Computed values

formula & symmetry & case & theory & remark & result \\
\hline
Mg$_3$Au & P6$_3$/mmc & structure optimized with r2SCAN & DFT (r2SCAN) & - & mean Fermi velocity 10.0 ×10⁵ m/s \\
titanium disilicide & Fddd & bound Br–vacancy pair, with the vacancy on the Ti site,, Br with 4 Ti and 10 Si neighbors, one Si leaving its site to form the antisite Si_Ti & r2SCAN+rVV10 on rescaled r2SCAN geometries & not checked against measurements & binding energy of interstitial Br to the vacancy (positive if they attract, without zero-point energy) 2.61 eV; binding energy of interstitial Br to the vacancy (positive if they attract, with zero-point energy from r2SCAN) 2.61 eV \\
PH* dissociation into H* + P* over Si-terminated IrSi(011) (axis order b < a < c) & - & - & rev-vdW-DF2 & - & P-H distance in the transition state (breaking bond) 2.00 Å; magnitude of the transition state's imaginary frequency (rigid slab) 287 cm-1; net Bader charge on the adsorbate in the transition state -0.28 e; zero-point correction to the forward barrier -0.07 eV \\
copper & Fm$\bar{3}$m & Ca_Cu at the (111) extrinsic stacking fault & DFT (r2SCAN) & this method missed its lab check & change in the fault energy per 1% of sites (estimated for a dilute random solution) -4.9 mJ/m² \\